Computed values

| Crystal | Theory | Remark | Result |
|---|---|---|---|
| GaS (0001) grown on Xe (100) | r2SCAN+rVV10 | - | work of separation 0.134 J/m^2; closest atomic contact across the interface 3.98 angstrom; interfacial dipole shift 0.0684 eV |
| R-3m SnSb2Te4(0001) on P63/mmc WSe2(0001) | r2SCAN+rVV10 | - | work of separation 0.268 J/m^2; closest atomic contact across the interface 3.67 angstrom; interfacial dipole shift 0.00664 eV |
| Fm-3m Rb2Se(111) on P63/mmc GaS(0001) | r2SCAN+rVV10 | - | work of separation 0.180 J/m^2; closest atomic contact across the interface 3.36 angstrom; interfacial dipole shift -1.12 eV |
| Au (111)/Ti-ended 312 MAX-structured Ti₃SiC₂ (0001) interface | r2SCAN+rVV10 | - | work of separation 4.37 J/m^2; metal–substrate work of adhesion Wa (not exceeding 2σ_metal) 2.45 J/m^2; wetting angle θ 0 deg; interface distance d_int 2.23 angstrom |
| FeF₂ (101) grown on Te (10-10) | r2SCAN+rVV10 | - | work of separation 0.466 J/m^2; closest atomic contact across the interface 2.87 angstrom; interfacial dipole shift 0.231 eV |
| PaAs₂ (001) grown on Ag₂SiS₃ (001) | r2SCAN+rVV10 | this method failed a lab check: work of separation | work of separation 0.691 J/m^2 |
| Immm RbO(011) on F-43m ZnTe(110) | r2SCAN+rVV10 | - | work of separation 0.176 J/m^2; closest atomic contact across the interface 3.53 angstrom; interfacial dipole shift -1.42 eV |
| Nb₃Sn (100) grown on Cu (100), coincidence cell 3 | r2SCAN+rVV10 | - | work of separation 3.29 J/m^2; closest atomic contact across the interface 2.60 angstrom; Φ(Nb₃Sn) − Φ(Cu) -0.396 eV |
| YAg (110) grown on TiN (100) | r2SCAN+rVV10 | - | work of separation 1.85 J/m^2; closest atomic contact across the interface 2.38 angstrom; Φ(YAg) − Φ(TiN) 0.630 eV |
| BaSrTi₂O₆ (110) [perovskite (100)] grown on InGaN₂ (100) [wurtzite (11-20)] | r2SCAN+rVV10 | - | work of separation 2.74 J/m^2; closest atomic contact across the interface 1.97 angstrom; interfacial dipole shift 0.233 eV |
| F-43m BN(110) on Fm-3m RbH(100) | r2SCAN+rVV10 | - | work of separation 0.236 J/m^2; closest atomic contact across the interface 3.29 angstrom; interfacial dipole shift 0.518 eV |
| Fm-3m Co2MnSi(110) on R-3m PtCoO2(01-12) | r2SCAN+rVV10 | - | work of separation 2.77 J/m^2; closest atomic contact across the interface 1.81 angstrom; Φ(Co₂MnSi) − Φ(PtCoO₂) -0.340 eV |
| P42/mnm MgTa2O6(100) on Pm-3m BaZrO3(100) | r2SCAN+rVV10 | - | work of separation 1.42 J/m^2; closest atomic contact across the interface 1.82 angstrom; interfacial dipole shift 1.88 eV |
| HfS₂ (0001) grown on Ba₂ZnN₂ (101) | r2SCAN+rVV10 | - | work of separation 0.720 J/m^2; closest atomic contact across the interface 3.20 angstrom; interfacial dipole shift 3.83 eV |
| NiSb (10-11) grown on ZnSe (100) | r2SCAN+rVV10 | this method failed a lab check: work of separation | work of separation 1.02 J/m^2 |
| SnSe (010) [Cmcm] grown on SrHfO₃ (010) | r2SCAN+rVV10 | - | work of separation 0.959 J/m^2; closest atomic contact across the interface 2.69 angstrom; interfacial dipole shift 0.421 eV |
| P63/mmc WB2(0001) on P63/mcm Sc5Ge3(0001) | r2SCAN+rVV10 | - | work of separation 3.66 J/m^2; closest atomic contact across the interface 2.63 angstrom; Φ(WB₂) − Φ(Sc₅Ge₃) 0.702 eV |
| P42/mnm MnF2(100) on F-43m InSb(110) | r2SCAN+rVV10 | - | work of separation 0.533 J/m^2; closest atomic contact across the interface 2.30 angstrom; interfacial dipole shift 0.265 eV |
| AuSn₄ (010) grown on RuSi (100) | r2SCAN+rVV10 | this method failed a lab check: work of separation | work of separation 2.24 J/m^2 |
| Ta₃Al₂C (110) grown on c-BN (110) | r2SCAN+rVV10 | this method failed a lab check: work of separation | work of separation 2.05 J/m^2 |
| Au (111)/anti-CdI2-structured Ta₂C (01−12) interface | r2SCAN+rVV10 | - | work of separation 3.46 J/m^2; metal–substrate work of adhesion Wa (not exceeding 2σ_metal) 2.45 J/m^2; wetting angle θ 0 deg; interface distance d_int 1.84 angstrom |
| BiOF (001) grown on cubic CdS (100) | r2SCAN+rVV10 | - | work of separation 0.436 J/m^2; closest atomic contact across the interface 2.38 angstrom; interfacial dipole shift -0.511 eV |
| fcc Co (110) grown on Cu (110), coincidence cell 3 | r2SCAN+rVV10 | - | work of separation 4.64 J/m^2; closest atomic contact across the interface 2.47 angstrom; Φ(Co) − Φ(Cu) -0.0305 eV |
| Na (110) grown on ScNi₂ (111), coincidence cell 2 | r2SCAN+rVV10 | - | work of separation 1.45 J/m^2; closest atomic contact across the interface 2.66 angstrom; Φ(Na) − Φ(ScNi₂) -1.85 eV |
| Fm-3m Cu(110) on F-43m InAs(110) | r2SCAN+rVV10 | this method failed a lab check: work of separation | work of separation 1.93 J/m^2 |
| Cmcm SrSn(010) on Pm-3m HoMg(100) | r2SCAN+rVV10 | - | work of separation 1.14 J/m^2; closest atomic contact across the interface 3.12 angstrom; Φ(SrSn) − Φ(HoMg) -0.872 eV |
| ScAl₃ (110) grown on Ca₂SiO₄ (100) | r2SCAN+rVV10 | this method failed a lab check: work of separation | work of separation 1.10 J/m^2 |
| Sb₂Se₃ (100) grown on cubic La₂O₃ (110) | r2SCAN+rVV10 | - | work of separation 0.606 J/m^2; closest atomic contact across the interface 1.99 angstrom; interfacial dipole shift 1.92 eV |
| TiS₃ (001) grown on tetragonal BaTiO₃ (110) | r2SCAN+rVV10 | - | work of separation 0.329 J/m^2; closest atomic contact across the interface 2.84 angstrom; interfacial dipole shift -0.0178 eV |
| Cu(111) on YVO4(110) (zircon structure) | r2SCAN+rVV10 | this method failed a lab check: a work of adhesion's change between two substrates | work of separation 0.680 J/m^2; metal–substrate work of adhesion Wa (not exceeding 2σ_metal) 0.684 J/m^2; wetting angle θ 129 deg |
| Al (100) grown on ZnAs₂ (100) | r2SCAN+rVV10 | this method failed a lab check: work of separation | work of separation 0.940 J/m^2 |
| δ-NbN (100) grown on V₃Si (100) | r2SCAN+rVV10 | - | work of separation 3.21 J/m^2; closest atomic contact across the interface 1.93 angstrom; Φ(NbN) − Φ(V₃Si) -0.528 eV |